crystal & symmetry & case & method & calculated VBM–CBM gap [eV] & lab value \\
\hline
Ta4HfNbC2N4 & P3m1 & - & BLYP & 0.00 & - \\
SnZnSeTe & R3m & - & DFT (LDA) & 0.00 & - \\
ordered In0.5Al0.5Sb & Cm & +2% uniaxial strain along [001] & HSE06@PBE & 1.06 & - \\
AlN & Fm-3m & - & GW (G₀W₀@PBE) & 5.82 & AlN (wurtzite, P63mc): band gap 6.2 eV (300 K, direct) \\
tetragonal zinc fluoride & - & +2.4% biaxial strain in the (001) plane & GW (G₀W₀@PBE) & 6.61 & unstrained ZnF2 (P42/mnm): band gap 7.0 eV \\
zinc sulfide & P6_3mc & started as P63mc (form 1) & HSE06@PBE & 3.32 & ZnS (zincblende, F-43m): band gap 3.7 eV (300 K) \\
Pd-Ni-Sn compound PdNi5Sn2 & Pmm2 & - & RPBE & 0.00 & - \\
beta-germanium nitride & P6_3/m & - & DFT-r2SCAN & 2.39 & - \\
HfTiS4 & Pmmn & on the lattice of HfZrS4 & revTPSS & 0.32 & - \\
ordered Mg0.5Zn0.5Cl2 & P2/m & - & PBE+D3(BJ) & 4.27 & - \\
Sr2HgB2O6 & R-3m & -3% biaxial strain in the (0001) plane & HSE06@PBE & 3.10 & - \\
HfSSe & P3m1 & at 0.5 GPa & PBE0 & 2.07 & - \\
Zn6MnO8 (zinc manganese oxide) & Fm-3m & - & DFT-PBE & 1.14 & - \\
MoRuN2 (molybdenum ruthenium nitride) & Cmc2_1 & +1% biaxial strain in the (001) plane & DFT-PBEsol & 0.00 & - \\
anti-K2NiF4-type Ca4Sb2O & - & - & PBE+D3(BJ) & 0.82 & - \\
TaWSe4 (tantalum tungsten selenide) & P-3m1 & -0.5% biaxial strain in the (0001) plane & rev-vdW-DF2 & 0.00 & - \\
Ti2NbVO8 (titanium niobium vanadium oxide) & Pmmm & - & DFT-HSE06 & 0.00 & - \\
AlB2N3 & R32 & - & DFT-PBE & 0.86 & - \\
SnHfSiO6 & P2 & - & HSE06@PBE & 5.12 & - \\
cubic perovskite potassium magnesium fluoride & Pm-3m & +3.6% biaxial strain in the (001) plane, other dimensions held & AM05 & 6.52 & - \\
Zr3SiO8 & P-43m & +2.4% uniaxial strain along [110] & DFT-r2SCAN & 4.19 & - \\
PtNi3GeSi3 & Pm & +3% biaxial strain in the (010) plane & WC & 0.00 & - \\
Sc3GaO6 (scandium gallium oxide) & R3 & - & PW91 & 4.47 & - \\
ZrSi5N8 & R-3m & - & GFN1-xTB (tight binding) & 1.29 & - \\